Computed values

crystal	symmetry	method	D_calc [g/cm³]	E_hull (compound itself excluded from the hull) [meV atom⁻¹]	cohesive energy of the solid [eV per atom]	total density of states (TDOS) at EF [per eV per atom]
ZrInCuTe4	Cmcm, no. 63	r2SCAN+rVV10	6.10	126	3.77	0.20